Crystal, Space group, System, Theory, Remark, Result
rhombohedral Na6Pb3P4S16, R3m, -, r2SCAN, signs depend on the cell's orientation, r33^el 2.20 pm/V; r22^el 2.43 pm/V; r13^el 0.85 pm/V; r51^el 0.94 pm/V
Na2HPO4·H2O, P-1, at 300 K, r2SCAN, -, frequency at 50% cumulative lattice thermal conductivity for 100 nm grains 61 cm-1; frequency at 90% cumulative lattice thermal conductivity for 100 nm grains 178 cm-1